{"compound": "P segregated at the Σ9 (114)[1-10] symmetric tilt grain boundary in fcc Ir", "system": "1 solute atom per 1.25 nm²", "method": "r2SCAN meta-GGA", "remark": "not checked against measurements; the parted cell's thin grains changed as it relaxed", "energy change on moving the solute from a substitutional site in bulk Ir to its most stable site on either fracture surface [eV]": -3.97}
{"compound": "gas-phase dissociative ionization e⁻ + Pt(acac)2 → Pt(acac) + acac⁺ (rearranged) + 2 e⁻", "system": "acac: acetylacetonato", "method": "ωB97M-V//ωB97X-D3(BJ)", "remark": "not checked against measurements", "minimum energy thermochemically required for the reaction at 0 K [eV]": 13.02}
{"compound": "acid dissociation [YF(H2O)7]²⁺ ⇌ [YF(OH)(H2O)6]⁺ + H⁺ in water", "method": "ωB97M-V/C-PCM//B3LYP-D4 with no outer waters and a literature proton hydration energy", "remark": "the same calculation in ωB97M-V/SMD missed its lab check", "dissociation constant (pKa, 25 °C)": 6.3}
{"compound": "the reaction cyclo[CCHCHCHCH]* → CHCHCHCHC* on Si-terminated PtSi(011) (axes b < a < c)", "method": "harmonic transition-state theory on optB88-vdW//rev-vdW-DF2", "remark": "the same calculation in rev-vdW-DF2 missed its lab check on barriers; the surface itself rearranges", "log10 kb(300 °C) in s⁻¹, backward reaction": 1.3}
{"compound": "amorphous HfO2 film with TiN(001) top and bottom electrodes", "system": "N atom (bonded to 5 Ti at 2.12 to 2.23 Å and 1 Hf at 2.16 Å; 2.9 Å from the defect's centre; in the electrode's outer plane) at an N vacancy (in the electrode's outer plane) in a stack", "method": "r2SCAN meta-GGA", "remark": "one small model of the interface; the stack has a lower, rebuilt form", "ground-state Bader charge of N [e]": -1.90}
{"compound": "aqueous species CrF3(H2O)⁻", "system": "square planar, quintet", "method": "ωB97M-V/SMD//B3LYP-D4 with no outer waters", "Cr–F Wiberg bond index (min)": 0.35, "greatest Wiberg index W(Cr–F)": 0.38, "Wiberg bond index (WBI) of the Cr–water bond": 0.23}
{"compound": "a-HfO2 (6.7 OH/nm²)", "system": "reaction MoCl5 → MoCl4* + Cl* at a full inhibitor layer of butanethiol (bound by BuSH + OH* → C4H9S* + H2O; 3.3 per nm²), lateral cell area: 1.19 nm²", "method": "HSE06-D3(BJ)//r2SCAN+rVV10", "remark": "not checked against measurements; from a constrained structure, not a true saddle; one patch of a glass that a learned potential made", "apparent barrier (transition state vs. separated reactants) [eV]": -0.46, "activation energy from the adsorbed state [eV]": 1.28, "ΔETS, inhibited minus uninhibited surface, each at its best site [eV]": 2.44}
{"compound": "CuBe", "space_group": "Pm-3m", "method": "DFT (PBEsol)", "remark": "not checked against measurements", "e-ph coupling constant": 0.323, "transport e-ph coupling strength λtr": 0.362, "logarithmically averaged phonon energy ħω_log [meV]": 28.8}
{"compound": "amorphous 2:1:3 indium-gallium-zinc oxide", "system": "O atom (bonded to 2 In and 2 Zn at 2.01 to 2.23 Å) (the lower in coupling of 2 such), pristine structure from quench run 2", "method": "r2SCAN with semicore states", "remark": "such values missed their lab check; a learned potential made the glass", "electric quadrupole coupling constant C_Q of the O-17 nucleus [MHz]": 2.66}
{"compound": "gas-phase reaction Ir(EtCp)(CO)2 → Ir(EtCp)(CO) + CO", "method": "a collision-limit estimate on ωB97M-V//PBE0-D3(BJ)", "remark": "not checked against measurements; a ground state's spin is unsure", "log10 of an upper bound on the high-pressure rate constant in s⁻¹ at 200 °C": -11.1, "log10 of an upper bound on the high-pressure rate constant in s⁻¹ at 300 °C": -5.9, "log10 of an upper bound on the high-pressure rate constant in s⁻¹ at 400 °C": -2.3}
{"compound": "gas-phase reaction [LiI]2 → 2 LiI", "method": "a collision-limit estimate on ωB97M(2)//PBE0-D3(BJ)", "remark": "not checked against measurements", "log10 of an upper bound on the high-pressure rate constant in s⁻¹ at 200 °C": -4.1, "log10 of an upper bound on the high-pressure rate constant in s⁻¹ at 300 °C": -0.6, "log10 of an upper bound on the high-pressure rate constant in s⁻¹ at 400 °C": 1.8}
{"compound": "single Au atom on free-standing monolayer 1H-MoSe2 with a V_MoSe3 vacancy complex (one Mo and three neighbouring Se, cut from the upper face)", "method": "RPBE on r2SCAN+rVV10 geometries", "remark": "not checked against measurements; a trap on the path costs more to leave; from below, a trap on the path costs more to leave; leaving the opening costs more", "out-of-plane diffusion barrier across the sheet from the top side, from the landing site [eV]": 0.22, "permeation barrier through the sheet from the lower side, relative to the adsorption site where the atom lands [eV]": 0.07}